| formula | space group | measured | theory | result |
|---|---|---|---|---|
| La2Te3 | Pnma | La2Te3 (I-43d): formation enthalpy = -724 kJ/mol, or -1.5 eV/atom (298 K) | r2SCAN+rVV10 | energy of formation -1.9 eV per atom |
| monoclinic C13H9ClOS | No. 4 | - | r2SCAN+rVV10 | mean electron mass 2.90 electron masses |